{"compound": "ZrHfCa₂SbP₃", "space_group": "Pm", "system": "(001) biaxial strain, ε = -1%", "method": "DFT-r2SCAN", "longest Hf bond length in the first coordination shell [Å]": 2.875, "relative change in the (001) interplanar spacing [%]": 0.784}
{"compound": "TiHfSi₂O₈", "space_group": "C222", "system": "-2.25% uniaxial strain parallel to [010]", "method": "DFT-r2SCAN", "longest Hf bond length in the first coordination shell [Å]": 2.095, "average Poisson strain [%]": 0.728}
{"compound": "HfSe3", "space_group": "P21/m", "system": "-0.75% uniaxial strain along [010]", "method": "r²SCAN+D3(BJ)", "longest Hf bond length in the first coordination shell [Å]": 2.874, "average Poisson strain [%]": 0.185}